At the the RPA on the rivals' mixture (on r2SCAN's orbitals) level, I-Cu2WS4 (space group I-42m) shows an energy above the rivals' mixture by the RPA of 55 meV per atom. According to the RPA on the rivals' mixture (on r2SCAN's orbitals), the scandium titanium nitride Sc2Ti3N6 (space group C2/m) has an energy above the rivals' mixture by the RPA of 84 meV per atom. At the the RPA on the rivals' mixture (on r2SCAN's orbitals) level, the copper beryllium oxide Cu2BeO4 (space group Fd-3m) shows an energy above the rivals' mixture by the RPA of 134 meV per atom. At the the RPA on the rivals' mixture (on r2SCAN's orbitals) level, gamma-CuBr (space group F-43m) shows an energy above the rivals' mixture by the RPA of -58 meV per atom. According to the RPA on the rivals' mixture (on r2SCAN's orbitals), the rhenium osmium boride Re5Os4B (space group P-6m2) has an energy above the rivals' mixture by the RPA of 54 meV per atom. According to the RPA on the rivals' mixture (on r2SCAN's orbitals), ScSbF6 (space group Cc) has an energy above the rivals' mixture by the RPA of 3 meV per atom.